Simulation summary

compound; symmetry; case; method; remark; E_surf [J/m²]; experimental value
TiNiSi4; R-3m, no. 166; (11-20) surface, 5.5-Å-thick slab; LDA; -; 1.84; -
Pt3Au; C2/c, no. 15; (001) surface, 9.1-Å-thick slab; PW91; doubtful: it includes the strain energy of another functional's geometry; 1.08; -
YNi2B2C; I4/mmm, no. 139; (100) surface, 3.5-Å-thick slab; PBE; -; 2.06; -
Nb2WMo2; C2/m; (100) surface, 6.5 Å film; PBEsol; -; 3.09; -
MgZnO2; Pmc21; (010) surface, 22.4 Å film; PBEsol; -; 1.31; -
ordered Zr0.5Ti0.5N; R-3m, no. 166; (11-20) surface, 4.7-Å-thick slab; PET-MAD-S 1.6 (machine-learned potential); -; 3.01; -
greenockite (CdS); -; (11-20) surface, 4.1-Å-thick slab; PET-OMat-S+D3(BJ) (machine-learned potential); -; 0.47; -
IrCu; R-3m, no. 166; (11-20) surface, 4.0-Å-thick slab; r2SCAN; -; 2.48; -
TiRuGe; P4/nmm; (001) surface, 6.1 Å film; PBEsol; -; 1.06; -
NiPb3P4; I-42m; (100) surface, 11.9 Å film; r2SCAN; doubtful: it includes the strain energy of another functional's geometry; 0.32; -
PtNiGe2; Pmc21; (010) surface, 6.0 Å film; PBE; doubtful: it includes the strain energy of another functional's geometry; 1.56; -
MoB-type WB; -; (110) surface, 4.4-Å-thick slab; PET-OMat-S (machine-learned potential); -; 2.32; -
4H-Ag; P63/mmc, no. 194; (0001) surface, 16.4-Å-thick slab; PET-OMAD-S (machine-learned potential); -; 0.97; Ag (Fm-3m): mean surface energy 1.14 J/m² (crystal-vapor)
antifluorite Rb2Se; Fm-3m, no. 225; (110) surface, 5.7-Å-thick slab; MACE-MPA-0 (machine-learned potential); -; 0.18; -
MgCd2Te3; P3m1, no. 156; (11-20) surface, 4.7-Å-thick slab; PBE; -; 0.20; -
PtNiSi2; P4mm; (110) surface, 4.6 Å film; vdW-DF2; doubtful: it includes the strain energy of another functional's geometry; 0.31; -